PBE0-D3(BJ) gives the gas-phase reaction Si(nPr)Cl3 + H2O → SiCl3(OH) + C3H8 an enthalpy of reaction at 298 K of -79.1 kJ/mol and a ΔS_rxn at 298 K and 1 bar of 19 J/(mol K).

r²SCAN-D4//PBE0-D3(BJ) gives the gas-phase reaction Si(CH3)3(N(C(CH3)(NCH(CH3)2))(CH(CH3)2)) → Si(CH3)3(NHCH(CH3)2) + CH3CH(CH3)NCCH2 (remark: not checked against measurements) an enthalpy of reaction at 298 K of 113.6 kJ/mol.

PBE0-D3(BJ) gives the gas-phase reaction SiH3(NSi2H6) + H2O → SiH2(NSi2H6)(OH) + H2 (NSi2H6: disilylamido) an enthalpy of reaction at 298 K of -87.4 kJ/mol and a ΔS_rxn at 298 K and 1 bar of -22 J/(mol K).

ωB97M-V//PBE0-D3(BJ) predicts that the gas-phase reaction Te(NMe2)2 + H2O → Te(NMe2)(OH) + HNMe2 (remark: not checked against measurements) has an enthalpy of reaction at 298 K of 5.6 kJ/mol, a Gibbs free energy change of the reaction at 298 K and 1 bar of -5 kJ/mol, a Gibbs free energy change of the reaction at 500 K and 1 bar of -13 kJ/mol and a Gibbs free energy change of the reaction at 700 K and 1 bar of -21 kJ/mol.

r²SCAN-D4//ωB97X-D3(BJ) gives the metathesis reaction MoO2I2 + Zn(C2H5)2 → MoO2(C2H5)I + Zn(C2H5)I in the gas phase (remark: not checked against measurements) a ΔH_rxn at 298 K of -61.2 kJ/mol.

CCSD(T)//ωB97X-D3(BJ) gives the vapor-phase oxidative addition (OA) step RhCl(PF3) + CH4 → RhH(CH3)Cl(PF3) (remark: the same calculation in ωB97M-V missed its lab check on transition metals' reaction enthalpies) a ΔH_rxn at 298 K of -80.4 kJ/mol.

CCSD(T)//ωB97X-D3(BJ) predicts that the metathesis reaction Ga(CH3)3 + AlH3 → GaH(CH3)2 + AlH2(CH3) in the gas phase (remark: not checked against measurements) has a ΔH_rxn at 298 K of -7.2 kJ/mol.

ωB97M(2)//PBE0-D3(BJ) gives the gas-phase reaction Si2H6 + H2O → SiH2(SiH3)(OH) + H2 an enthalpy of reaction at 298 K of -62.3 kJ/mol.

PBE0-D3(BJ)//ωB97X-D3(BJ) gives the gas-phase oxidative addition CoCp(CO) + SiH4 → CoH(SiH3)Cp(CO) (remark: the same calculation in ωB97M-V missed its lab check on transition metals' reaction enthalpies) a ΔH_rxn at 298 K of -66.1 kJ/mol.

CCSD(T)//PBE0-D3(BJ) predicts that the gas-phase reaction Al(CH3CH(CH2)CH3)Br2 → Al(CH3)Br2 + CH3CHCH2 (remark: not checked against measurements) has an enthalpy of reaction at 298 K of 79.0 kJ/mol.

r²SCAN-D4//PBE0-D3(BJ) gives the gas-phase reaction NbMe5 + NH3 → NbMe4(NH2) + CH4 (remark: not checked against measurements) an enthalpy of reaction at 298 K of -101.3 kJ/mol.

PBE0-D3(BJ)//ωB97X-D3(BJ) gives the reaction of ScBr3 with HCOOH to form Sc(HCOO)Br2 and HBr in the gas phase (remark: the same calculation in ωB97M-V missed its lab check on transition metals' reaction enthalpies) a ΔH_rxn at 298 K of -50.5 kJ/mol.